DFT results

With PBEsol, we obtain for CaPbSn$_2$O$_6$ (space group P4/mmm, No. 123) (remark: doubtful: it includes the strain energy of another functional's geometry) an E$_{form}$ of -1.80 eV/atom.

With r2SCAN, we obtain for InGa3N3As (space group Amm2) an E$_{form}$ of -0.28 eV/atom.

With PBE, we obtain for Sc$_4$In$_3$N$_7$ (space group R$\bar{3}$m, No. 166) (-2% equibiaxial strain in (0001)) a strain perpendicular to the (0001) plane of 0.987 %.

Calculations on Mo$_3$CB$_2$ (space group Amm2, No. 38) with PBEsol yield a mean density of states in a window of roughly ±0.4 eV centred on E$_F$ of 0.455 states/eV per atom.

With rVV10, we obtain for MgGeO$_2$ (space group P4/nmm, No. 129) a conduction-band effective mass of 0.43 m0.

With r2SCAN, we obtain for BiAlO3 (space group R3m) (+1.2% biaxial strain in the (0001) plane) a volume per atom of 11.4 A^3/atom.

With PBEsol, we obtain for CrHfCN (space group Pm) (on the lattice of CrTiCN) a magnetic moment of 0.00 μB per atom.

Calculations on a sheet of Sc2Sb2SeS3Te2 with HSE06 (remark: doubtful) yield an EA of 4.57 eV.

Calculations on RuNi$_3$Si$_8$ (space group Cmmm, No. 65) with PBEsol yield an E$_{form}$ of -0.45 eV/atom.

Calculations on FeNiCdZn (space group Pmm2) (+2.4% biaxial strain in the (001) plane, other dimensions held) with revPBE yield a magnetic moment of 0.79 μB per atom.

With PBE+D3(BJ), we obtain for NbWS2Se2 (space group P-6m2) (at 2 GPa) a mean density of states in a window of roughly ±0.2 eV centred on E$_F$ of 0.484 states/eV per atom.

Calculations on BaPbNb$_2$O$_6$ (space group P4/mmm, No. 123) (10 GPa) with r2SCAN yield a volume per atom of 12.9 A^3/atom.

Calculations on MoReS$_2$Se$_2$ (space group P$\bar{6}$m2, No. 187) with rev-vdW-DF2 yield a density of 7.476 g/cm³, a mean distance to the closest neighbouring atom of 2.480 angstrom, a length of lattice vector a of 3.176 angstrom, a unit cell dimension c of 12.82 angstrom and a ⟨d$_{NN}$⟩ (Mo site, 6-fold coordination) of 2.414 angstrom.

With PBE, we obtain for TaNb$_6$N$_7$ (space group P$\bar{6}$m2, No. 187) (+2.4% equibiaxial strain in (0001)) a strain perpendicular to the (0001) plane of -0.752 %.

Calculations on CrGeTe$_2$ (space group Pnnm, No. 58) (+1.6% equibiaxial strain in (001)) with BLYP yield a magnetic moment of 1.00 μB per atom.

With SevenNet-l3i5+D3(BJ) (machine-learned potential), we obtain for BaPbTiSnO$_6$ (space group P4/nmm, No. 129) a maximum phonon frequency at Γ (simulation cell) of 765.4 1/cm and an energy relative to the ordered F$\bar{4}$3m structure of -0.627 meV atom⁻¹.